Calculated properties

| compound | symmetry | system | functional | remark | result |
|---|---|---|---|---|---|
| MgMnBi2S4Br2 | C2/m | neutral Br-on-S antisite (3-fold site), 30-atom cell | EV93 | not the ground state; doubtful: the moment doesn't fit the electron count, so bands are partly filled on this k-mesh | total spin moment m_s of the cell 15 Bohr magnetons; maximum local spin moment 4.362 Bohr magnetons |
| monoclinic Ag₄CdGe₂S₇ | #9 | Br at the S position (Br_S) (site 6 of 7), 1/14 substitution | r2SCAN+rVV10 | - | total spin moment m_s of the cell 1 Bohr magnetons; maximum local spin moment 0.207 Bohr magnetons |
| monoclinic InGa₆Sb₇ | #8 | neutral vacancy on the Ga sublattice (V_Ga) (site 4 of 6), 42-site supercell | DFT-PBEsol | doubtful: it relaxed to a cell whose proportions differ from the given one's by over 8% | total spin moment m_s of the cell 0.540 Bohr magnetons; maximum local spin moment 0.059 Bohr magnetons |
| thortveitite-type In₂Ge₂O₇ | - | Ca at the In position (Ca_In), 1/6 substitution | DFT-PBEsol | - | total spin moment m_s of the cell 1 Bohr magnetons; maximum local spin moment 0.292 Bohr magnetons |
| beta-Lu₂Si₂O₇ | - | Rh at the Si position (Rh_Si), doped with 16.7% rhodium | DFT-PBEsol | - | total spin moment m_s of the cell 1 Bohr magnetons; maximum local spin moment 0.462 Bohr magnetons |
| rocksalt CrN | - | Ir at the Cr position (Ir_Cr), 1/16 substitution | DFT (LDA) | not the ground state; doubtful: the result may owe much to the strain of another method's geometry | total spin moment m_s of the cell 33.89 Bohr magnetons; maximum local spin moment 2.223 Bohr magnetons |
| tetragonal LaCu₂O₄ | #88 | neutral He interstitial defect (Heᵢ), 28-site supercell | DFT-HSE06 | - | total spin moment m_s of the cell 4 Bohr magnetons |
| tetragonal Na₂CdSiSe₄ | #82 | Bi at the Si position (Bi_Si), 1/4 substitution | DFT-PBEsol | - | total spin moment m_s of the cell 0.926 Bohr magnetons; maximum local spin moment 0.114 Bohr magnetons |
| In2Al5As5Sb2 | Cm | Pb substituting for In (site 2 of 2), 1 in 6 | rev-vdW-DF2 | doubtful | total spin moment m_s of the cell 0.052 Bohr magnetons; maximum local spin moment 0.006 Bohr magnetons |
| monoclinic SrSnP₂O₈ | #12 | Ti at the P position (Ti_P), 1/6 substitution | DFT-r2SCAN | - | total spin moment m_s of the cell 1 Bohr magnetons; maximum local spin moment 0.771 Bohr magnetons |
| rhombohedral Mg₂Cr₃GaS₈ | #166 | neutral vacancy on the Mg sublattice (V_Mg), 28-site supercell | SOGGA | not the ground state | total spin moment m_s of the cell 16 Bohr magnetons; maximum local spin moment 2.819 Bohr magnetons |
| monoclinic LaLuTa₂O₈ | #3 | W at the Ta position (W_Ta) (site 2 of 2), 1/4 substitution | DFT-PBEsol | - | total spin moment m_s of the cell 1 Bohr magnetons; maximum local spin moment 0.638 Bohr magnetons |
| monoclinic Mn₄SnO₈ | #12 | S at the O position (S_O) (site 2 of 3), 1/16 substitution | DFT (LDA) | not the ground state | total spin moment m_s of the cell 32 Bohr magnetons; maximum local spin moment 3.902 Bohr magnetons |
| rhombohedral YHBrI | #160 | neutral vacancy on the I sublattice (V_I), 28-site supercell | r2SCAN+D3(BJ) | - | total spin moment m_s of the cell 0.999 Bohr magnetons; maximum local spin moment 0.142 Bohr magnetons |
| tetragonal LiAgCl₂ | #122 | neutral vacancy on the Cl sublattice (V_Cl), 32-site supercell | vdW-DF-cx | - | total spin moment m_s of the cell 1 Bohr magnetons; maximum local spin moment 0.297 Bohr magnetons |
| orthorhombic Ca₂VN₃ | #36 | neutral native vanadium interstitial, 36-site supercell | DFT-PBEsol | - | total spin moment m_s of the cell 1 Bohr magnetons; maximum local spin moment 0.377 Bohr magnetons |
| orthorhombic MgCrGaS₄ | #74 | As at the S position (As_S) (next to 1 Cr, 2 Ga and 1 Mg), 1/16 substitution | DFT-PBEsol | doubtful | total spin moment m_s of the cell 11 Bohr magnetons |
| BiSbSeTe₂ | - | Sn at the Sb position (Sn_Sb) in a sheet, 1/7 substitution | DFT-HSE06 | - | total spin moment m_s of the cell 1 Bohr magnetons; maximum local spin moment 0.186 Bohr magnetons |
| tetragonal MgPb₂S₂Se | #139 | Sb at the Se position (Sb_Se), 1/5 substitution | r2SCAN+rVV10 | doubtful: the moment doesn't fit the electron count, so bands are partly filled on this k-mesh | total spin moment m_s of the cell 0.704 Bohr magnetons; maximum local spin moment 0.121 Bohr magnetons |
| orthorhombic CuBiO₂ | #71 | P at the O position (P_O), 1/16 substitution | r2SCAN+rVV10 | - | total spin moment m_s of the cell 1 Bohr magnetons; maximum local spin moment 0.207 Bohr magnetons |
| tetragonal CaNiN | #131 | Mg at the Ni position (Mg_Ni), 1/8 substitution | DFT-HSE06 | doubtful | total spin moment m_s of the cell 6.002 Bohr magnetons |
| tetragonal Fe₃O₄ | #141 | Bi at the Fe position (Bi_Fe) (4-fold site), 1/12 substitution | HISS | - | total spin moment m_s of the cell 51 Bohr magnetons; maximum local spin moment 4.117 Bohr magnetons |
| CaV2O5 | P21/m | Se substituting for O (next to 3 V), 1 in 20 | DFT-PBEsol | doubtful: it relaxed to a cell whose proportions differ from the given one's by over 8% | total spin moment m_s of the cell 0.000 Bohr magnetons; maximum local spin moment 0.711 Bohr magnetons |
| monoclinic KLaSiS₄ | #4 | Sr at the K position (Sr_K), 1/4 substitution | r2SCAN+rVV10 | doubtful | total spin moment m_s of the cell 0.259 Bohr magnetons; maximum local spin moment 0.026 Bohr magnetons |
| TiSi2-type RuAl₂ | - | Fe at the Al position (Fe_Al), 1/32 substitution | DFT-PBEsol | doubtful: the moment doesn't fit the electron count, so bands are partly filled on this k-mesh | total spin moment m_s of the cell 4.778 Bohr magnetons; maximum local spin moment 3.062 Bohr magnetons |
| β-InSe | P63/mmc | Ir substituting for Se, 1 in 16 | r2SCAN+D3(BJ) | doubtful | total spin moment m_s of the cell 0.996 Bohr magnetons |
| monoclinic CsRbTl₂I₄ | #10 | neutral vacancy on the Tl sublattice (V_Tl) (site 2 of 2), 32-site supercell | LMBJ | - | total spin moment m_s of the cell 1 Bohr magnetons; maximum local spin moment 0.105 Bohr magnetons |
| cubic La₂Zr₂O₇ | #227 | Ru at the Zr position (Ru_Zr), 1/8 substitution | r2SCAN+rVV10 | - | total spin moment m_s of the cell 2 Bohr magnetons; maximum local spin moment 1.377 Bohr magnetons |
| tetragonal Hf₃Fe₂In | #123 | neutral native Hf interstitial (Hfᵢ), 24-site supercell | AM05 | doubtful | total spin moment m_s of the cell 0.044 Bohr magnetons; maximum local spin moment 0.026 Bohr magnetons |
| rhombohedral Sb₄Te₃ | #166 | Fe at the Sb position (Fe_Sb) (site 2 of 4), 1/32 substitution | LDA+U | doubtful: the moment doesn't fit the electron count, so bands are partly filled on this k-mesh | total spin moment m_s of the cell 4.701 Bohr magnetons; maximum local spin moment 3.605 Bohr magnetons |
| rhombohedral WMoSSe₃ | #160 | F at the S position (F_S), 1/4 substitution | PBE0 | doubtful | total spin moment m_s of the cell 1 Bohr magnetons; maximum local spin moment 0.432 Bohr magnetons |
| chalcopyrite CuInS₂ | - | Na at the In position (Na_In), 1/10 substitution | DFT-PBEsol | doubtful: the moment doesn't fit the electron count, so bands are partly filled on this k-mesh | total spin moment m_s of the cell 0.642 Bohr magnetons; maximum local spin moment 0.036 Bohr magnetons |